Computed values

| compound | symmetry | system | theory | remark | result |
|---|---|---|---|---|---|
| Ba-Pd-Ga compound BaPd₂Ga | R3̄m, no. 166 | (112̄0) face, 4.4-Å-thick slab | optPBE-vdW | doubtful | density of states within about 0.2 eV of the Fermi level 0.662 states/eV per atom |
| SrRhGe3 | I4mm | neutral Sr vacancy, 25-atom cell, from the pure elements | DFT-PBEsol | - | defect formation energy 3.90 eV |
| HfTeSe4 | P2/m | sheet, 2 layers | r²SCAN+D3(BJ) | - | cleavage energy 0.33 J/m² |
| Mg-Nb-Pd compound Mg₂NbPd₃ | P4/mmm, no. 123 | (110) face, 4.1-Å-thick slab | DFT-r2SCAN | - | surface energy 1.60 J/m² |
| Cu9Al2In | Immm | - | DFT-HSE06 | doubtful: it includes the strain energy of another functional's geometry | energy of mixing from Cu3Al and Cu3In in the Fm-3m structure 2.624 meV/atom |
| YNiCu | Pmma | - | MACE-MPA-0 (machine-learned potential) | - | energy of formation -0.32 eV per atom |
| sodium cadmium gallium oxide NaCd₂GaO₄ | I4̄2m, no. 121 | neutral vacant oxygen site (Va_O), 40-atom cell, μi = μi(pure element) | optPBE-vdW | doubtful: it includes the strain energy of another functional's geometry | defect formation energy 3.16 eV |
| calcium hafnium nitride CaHf₃N₄ | P6₃/mmc, no. 194 | sodium at the calcium position (Na_Ca), 1 of 6 replaced | r²SCAN+SOC | - | density of states within about 0.4 eV of the Fermi level 0.217 states/eV per atom |
| Co | Fm3̄m, no. 225 | (111) face, 10.0-Å-thick slab | DFT (LDA) | - | density of states within about 0.2 eV of the Fermi level 1.143 states/eV per atom; spin polarisation near the Fermi level -69.59 %; largest spin moment on one atom 1.710 μB; magnetocrystalline anisotropy (positive for an easy axis) 0.051 meV/atom; magnetocrystalline anisotropy per area of the film (positive for an easy axis) 0.797 mJ/m²; orbital moment of the most magnetic element 0.054 μB |
| Ga2Al3As5 | C2 | neutral As-on-Al antisite (site 2 of 2), 40-atom cell, from the pure elements | DFT (LDA) | doubtful: it includes the strain energy of another functional's geometry | defect formation energy 2.28 eV |
| D0c AlPt₃ | - | chromium at the aluminum position (Cr_Al), 1 of 8 replaced | DFT-PBEsol | doubtful | net spin moment of the cell 2.134 μB |
| Hf-Ni-Sn compound Hf₂Ni₂Sn | P4₂/mnm, no. 136 | (100) face, 14.0-Å-thick slab | DFT-r2SCAN | - | calculated band gap 0.00 eV |